Calculated properties

ZrNiGe half-Heusler, antimony-on-germanium substitution, 1 in 8 by r2SCAN meta-GGA → substitution energy 0.39 eV
Sn4S3Se3Te2 (Pm), phosphorus-on-sulfur substitution (site 3 of 3), 1 in 6 by rVV10 → substitution energy 1.23 eV
La4Bi2AsN2 (C2/m), antimony-on-bismuth substitution, 1 in 6 by rev-vdW-DF2 (remark: doubtful: it includes the strain energy of another functional's geometry) → substitution energy -0.17 eV
Cs2PtF4Cl2 (I4/mmm), potassium-on-cesium substitution, 1 in 8 by r2SCAN meta-GGA → substitution energy 0.35 eV